Simulation summary

When zinc-blende aluminum nitride is calculated with AFQMC, the cohesive energy is 5.799 eV/atom. In the lab, AlN (P63mc) shows a cohesive energy of 5.76 eV per atom (heats of formation).